We ran DFT (LDA) on magnesium nitride chloride [R-3m] (compare: mixture) and found that its computed LDA band gap is 2.62 eV.